Computed values

alpha-Si3N4 [P31c], -0.5% biaxial strain in the (11-20) plane by GFN1-xTB (tight binding) => strain energy 0.590 meV atom⁻¹, ⟨σ_∥⟩ (tension positive) -1.715 GPa
V4Au5 [I4/mmm] by PET-MAD-S 1.6 (machine-learned potential) (remark: without LO-TO splitting) => highest-frequency Γ mode without LO–TO splitting 291 cm^-1